PBEsol on HSE06 geometries gives an O dopant on a N site adjacent to an Y dopant on an Al site in AlN (charge 0, spin 1/2, about C1 symmetry, nucleus: Al with 4 N at 1.87 to 1.90 Å, 3.09 Å from the atom with the most spin) (remark: this charge is never the stable one; the isotropic part lacks core polarization) an a_iso(²⁷Al) of 37.9 MHz and an axial part b of the aluminum-27 hyperfine interaction (A∥ = A_iso + 2b) of 1.15 MHz.
HSE06 gives a Ca dopant on an Al site adjacent to a Cu interstitial defect in sapphire (Al2O3) (charge +1, spin 1/2, about C1 symmetry, nucleus: Al with 6 O at 1.81 to 2.01 Å and 1 Cu at 2.23 Å, 2.23 Å from the atom with the most spin) (remark: the isotropic part lacks core polarization) an a_iso(²⁷Al) of -6.23 MHz and an axial part b of the aluminum-27 hyperfine interaction (A∥ = A_iso + 2b) of 0.92 MHz.